Simulation summary

At the r²SCAN level, the (110) facet of bcc gold (6.9 Å film) (remark: doubtful: it includes the strain energy of another functional's geometry) shows an E<sub>surf</sub> of 0.9 J/m2. As measured, Au (Fm-3m) has a mean surface energy of 1.35 J/m² (solid-vapor interface).